First-principles data

We ran PBEsol+DMFT on orthorhombic Ti6Co5Ir (Immm, No. 71) and found that its highest long-lived on-site d-electron moment in the paramagnetic (PM) phase is 0.613 μB, its largest equal-time local magnetic moment of any d shell is 1.618 μB and its mass enhancement m*/m is 1.775.

When V2Ni3Pd3 (Fmmm) is calculated with PBEsol+DMFT, the highest long-lived on-site d-electron moment in the paramagnetic (PM) phase is 1.427 μB, the largest equal-time local magnetic moment of any d shell is 2.310 μB and the mass enhancement m*/m is 2.186.

When hexagonal BaAu3Ni2 (P6/mmm, No. 191) is calculated with PBEsol+DMFT, the highest long-lived on-site d-electron moment in the paramagnetic (PM) phase is 0.250 μB, the largest equal-time local magnetic moment of any d shell is 0.956 μB and the mass enhancement m*/m is 1.871.

When orthorhombic Y4Co3Zn (Pmm2, No. 25) (+1% (010) biaxial strain, out-of-plane dimension fixed) is calculated with PBEsol+DMFT, the highest long-lived on-site d-electron moment in the paramagnetic (PM) phase is 0.362 μB, the largest equal-time local magnetic moment of any d shell is 1.471 μB and the mass enhancement m*/m is 1.358.